| crystal | space group | system | lab value | functional | result |
|---|---|---|---|---|---|
| bcc Fe | - | - | bulk modulus 168.3 GPa (300 K) | DFT (PBE) | B0 192 GPa |
| GeBi4Te7 | P-3m1 | under 4 GPa | - | vdW-DF2 | cell volume per atom 34.7 Å³ per atom |
| WGeSiO6 | P2 | - | - | rev-vdW-DF2 | cell volume per atom 16.9 Å³ per atom |
| TaNbCN | R3m | - | - | DFT (PBE) | electronic density of states near the Fermi level (within about 0.2 eV) 0.297 states/eV per atom; average vF 7.657 10⁵ m/s |